Computed values

At the DFT-r2SCAN level, Ni2SiP (Pmmn) shows a mean Bader effective charge Q$_B$ of Ni of -0.13 e, a mean Bader effective charge Q$_B$ of Si of 0.52 e and a mean Bader effective charge Q$_B$ of P of -0.25 e.